{"formula": "HgCdSeS", "sg": "R3m", "xc": "HSE06+D3", "theoretical least direct gap [eV]": 0.74, "density [g/cm³]": 6.70, "energy above competing phases [meV/atom]": 23}
{"formula": "defect chalcopyrite CdAl2Te4", "sg": "I-4", "xc": "DFT-HSE06", "theoretical least direct gap [eV]": 2.58}